First-principles data

When MgZnO$_{2}$ (Pmc21) with 12.5% of the Zn sites occupied by Sb (2.6×10²¹ cm⁻³) (ordered alloy, charge-neutral dopants repeated periodically, cell at the pristine-host r2SCAN lattice, dopant site symmetry m (Cs), spin-orbit omitted) is calculated with LAK on r2SCAN geometries (remark: not checked against measurements; the host is distorted throughout the cell; another form is close in energy, and other methods may prefer it), the mean energy of the majority-spin Sb p level in the conduction band (above the valence band edge) is 5.04 eV, the bottom of the majority-spin Sb p level in the conduction band (above the valence band edge) is 4.17 eV, the top of the majority-spin Sb p level in the conduction band (above the valence band edge) is 6.44 eV, the filling of the majority-spin Sb p level in the conduction band is 0.0 % and the share on Sb of the majority-spin Sb p level in the conduction band is 42 %.
We ran DFT (PBEsol) on TiSi$_{2}$ [P6$_{2}$22, #180] (C40-type structure, fully relaxed shear deformation in the (11-21)[-12-1-3] system) (remark: the same calculation in r2SCAN missed its lab check) and found that its τ$_{ideal}$ (true shear stress, first peak) is 16.7 GPa.
We ran RPBE on a single Mo adatom on W-substituted Al(111) (W in 1/4 of the top layer) (remark: the same calculation in r2SCAN+rVV10 missed its lab check on metal adatoms; the adatom is partly embedded, or the surface buckles under it; the added element's arrangement is assumed) and found that its adatom adsorption energy, E$_{ads}$ = E(slab+atom) − E(slab) − E(atom) is -4.051 eV.
We ran DFT (r2SCAN) on an excess carbon atom in a-W$_{2}$C (averaged over cells, highest saddle of the easiest percolating path) (remark: a learned potential made the glass) and found that its C–host nearest-neighbor distance is 1.91 Å and its first-shell coordination number of C is 5.
We ran harmonic transition-state theory on r2SCAN+rVV10//rev-vdW-DF2 on the reaction Mo((CH3)3CN)2(N(CH3)2)2* → Mo((CH3)3CN)(N(CH3)2)2* + (CH3)3CN* on Si-terminated tetragonal MoSi2(112) precovered with 2.4 N(CH3)2 per nm² (1.65 nm² cell) (remark: the same calculation in rev-vdW-DF2 missed its lab check on clean surfaces' barriers; the surface itself rearranges; the layer rearranges into a higher form than its reference, and a lower one may exist; may be too fast, as any rise to the separated fragments isn't counted) and found that its log10 of the forward rate constant in s⁻¹ at 200 °C is -11.3, its log10 of the forward rate constant in s⁻¹ at 300 °C is -7.2, its log10 of the forward rate constant in s⁻¹ at 400 °C is -4.3 and its log10 of the unblocked reaction probability per gas-surface encounter at 300 °C (no blocking by the layer) is -8.5.
We ran RPBE on r2SCAN+rVV10 geometries on a zero-bias junction of FE Hf$_{0.5}$Zr$_{0.5}$O$_{2}$(001) (Pca2_1) with Ti-terminated TiN(111) on both sides (8 cation planes thick, ordered alloy, rock-salt TiN strained to fit the film, abrupt single-domain model, polarization counted from cubic fluorite, with Zr in place of all the outermost cations at its top interface, polarized toward the top interface) (remark: not checked against measurements; electrons in the film probably pin an interface's barrier; the reference film became distorted at an interface) and found that its top-interface CBO shift from the stoichiometric-interface value is -0.01 eV.
When a Mn substitutional on Si in sinoite (Si$_{2}$N$_{2}$O) (total magnetization (μB): 3 for q = 0, 4 for q = -1) is calculated with HISS (remark: such values missed their lab check), the classical (Franck-Condon) emission energy for radiative electron capture at charge 0 is 4.10 eV, the vertical optical transition energy for electron ionization at q = -1 is 6.15 eV, the classical (Franck-Condon) emission energy for radiative hole capture at charge -1 is 1.28 eV and the vertical photoionisation energy for hole release from charge state 0 is 3.33 eV.
When the vacancy-N pair (V$_\text{S}$–N$_\text{S}$) in 2H-MoS$_{2}$ (2H polytype, at the measured lattice, charge -1, C3v symmetry, local vibrational mode: the 2nd highest of 2) is calculated with RPBE (remark: may lie within the host's longitudinal optical band), the harmonic wavenumber is 481 cm-1.
When a surface O atom (bonded to 3 Zr, and to O of the adsorbate; 0.6 Å below the adsorbate-free surface's top heavy atom) beside adsorbed atomic O on clean m-ZrO$_{2}$(-111) (adsorbate coverage of 0.75 per nm²) is calculated with r2SCAN ΔSCF on r2SCAN+rVV10 geometries (remark: its lab check passed, but had no case like this; less sure, as electrons probably drifted into a level that the hole pulls down), the E$_{B}$(O 1s) (adsorbate-free surface E$_{vac}$ = 0, calibrated to one experimental line) is 537.63 eV, the E$_{B}$(O 1s) − E$_{B}$(substrate O 1s) is 2.48 eV and the final-state contribution to the O 1s core-level shift relative to the substrate peak is 0.47 eV.
When the aqueous ligand exchange reaction [SiO$_{2}$(OH)$_{2}$]²⁻ + C$_{9}$H$_{7}$NO → [SiO$_{2}$(C$_{9}$H$_{6}$NO)(OH)]²⁻ + H$_{2}$O (ligand, in any protonation state: 8-hydroxyquinolinate) is calculated with ωB97M-V/SMD//B3LYP-D4 with no outer waters (remark: not checked against measurements, and ωB97M-V/SMD's mean absolute error on binding constants is 9.3 log units), the logarithmic equilibrium constant log K at 25 °C is -2.5 and the standard free energy of reaction (ΔG°_r, 25 °C) is 14.0 kJ mol⁻¹.
We ran HSE06 on r2SCAN+rVV10 geometries on polar Pca2₁ HfO$_{2}$ containing Pr on 12.5% of cation sites together with compensating O-site vacancies on 3.12% of O sites (zero stress, one Hf$_{28}$Pr$_{4}$O$_{62}$ special quasirandom structure (SQS)) (remark: not checked against measurements; the polar phase is strongly distorted; 4f levels left out) and found that its calculated E$_{gap}$ (counting any defect levels) is 5.6 eV.
When BeTe [F-43m, #216] (sheared along [-1-12] on (111), cell otherwise free to relax) is calculated with DFT (r2SCAN), the bond distance r_Be–Te (bond with the largest elongation, shear strain 17.5%) is 2.506 Å, the bond distance r_Be–Te (bond with the largest elongation, shear strain 21%) is 2.535 Å, the bond distance r_Be–Te (bond with the largest elongation, shear strain 24.5%) is 2.578 Å, the bond distance r_Be–Te (bond with the largest elongation, shear strain 28%) is 2.647 Å, the bond distance r_Be–Te (bond with the largest elongation, shear strain 29.8%) is 2.706 Å and the bond distance r_Be–Te (bond with the largest elongation, shear strain 30.6%) is 2.739 Å.